First-principles data

Formula; Space group; System; Method; Remark; Result; experiment
β-USi2; P6/mmm; +2% biaxial strain in the (10-10) plane; DFT-PBEsol; -; lowest Γ-point phonon frequency excluding acoustic modes (imaginary reported as negative) 172.4 cm^-1; -
Ca3Hg2As4; C2/m; -; PET-OMat-S (machine-learned potential); -; lowest Γ-point phonon frequency excluding acoustic modes (imaginary reported as negative) 40.92 cm^-1; -
Ga₅Fe₂Sr; Immm, orthorhombic; -; PET-OMat-S (machine-learned potential); -; lowest Γ-point phonon frequency excluding acoustic modes (imaginary reported as negative) 15.87 cm^-1; -
Al₂Cu₃CoHf₂; P3m1, trigonal; -; DFT-PBEsol; -; lowest Γ-point phonon frequency excluding acoustic modes (imaginary reported as negative) 99.86 cm^-1; -
C₈H₅ClN₄; P1̄, triclinic; pressurized to 1.5 GPa; rVV10; -; lowest Γ-point phonon frequency excluding acoustic modes (imaginary reported as negative) 37.46 cm^-1; -
FeNi₃S₄; I4̄2m, tetragonal; -; MACE-MPA-0 (machine-learned potential); -; lowest Γ-point phonon frequency excluding acoustic modes (imaginary reported as negative) -75.35 cm^-1; -
Al₆Ni₄PtIr; I4mm, tetragonal; -; PET-OMat-S (machine-learned potential); -; lowest Γ-point phonon frequency excluding acoustic modes (imaginary reported as negative) 88.40 cm^-1; -
BeMg6Te7; R3; -; DFT-PBEsol; -; lowest Γ-point phonon frequency excluding acoustic modes (imaginary reported as negative) 49.85 cm^-1; -
Al₂Cu₃Ti; P6₃/mmc, hexagonal; -; SevenNet-0 (machine-learned potential); -; lowest Γ-point phonon frequency excluding acoustic modes (imaginary reported as negative) 33.60 cm^-1; -
BiCu₂LaO₂Se₂; P4mm, tetragonal; -; MACE-MPA-0 (machine-learned potential); -; lowest Γ-point phonon frequency excluding acoustic modes (imaginary reported as negative) 27.40 cm^-1; -
ordered Hf₀.₅Ti₀.₅O₂; P4̄2₁m, tetragonal; +1% biaxial strain in (001), no Poisson relaxation; DFT-PBEsol; -; "lowest Γ-point phonon frequency excluding acoustic modes (imaginary reported as negative) -37.88 cm^-1; relative permittivity εr (electronic contribution, averaged over directions) 6.132; direction-averaged n(0) 2.476; birefringence Δn (ne − no) 0.157"; Hf0.5Ti0.5O2 (orthorhombic, Pbcn): refractive index 2.08 (film, at 550 nm, as deposited, XPS Hf:Ti 0.48:0.52)
Hf₄Ta₂TiZrGe₄; Pmm2, orthorhombic; -; MACE-MPA-0 (machine-learned potential); -; lowest Γ-point phonon frequency excluding acoustic modes (imaginary reported as negative) 69.62 cm^-1; -
Ga₅Cu₃Ru; I4̄m2, tetragonal; -; PET-OMat-S (machine-learned potential); -; lowest Γ-point phonon frequency excluding acoustic modes (imaginary reported as negative) 61.72 cm^-1; -
ferruccite (NaBF₄); Cmcm, orthorhombic; ε = +2.4% along [001], all other strain components zero; DFT-PBEsol; -; "lowest Γ-point phonon frequency excluding acoustic modes (imaginary reported as negative) 53.40 cm^-1; relative permittivity εr (electronic contribution, averaged over directions) 1.770; direction-averaged n(0) 1.330"; unstrained NaBF4 (orthorhombic, Cmcm): refractive index 1.3068 (at 589 nm, greatest principal value)
Pd₁₂Ta; Im3̄, cubic; -; DFT-PBEsol; -; lowest Γ-point phonon frequency excluding acoustic modes (imaginary reported as negative) 68.18 cm^-1; -
ZnFe₂Ti; P4/mmm, tetragonal; -; SevenNet-0 (machine-learned potential); doubtful: it relaxed to a cell whose proportions differ from the given one's by over 8%; lowest Γ-point phonon frequency excluding acoustic modes (imaginary reported as negative) 170.4 cm^-1; -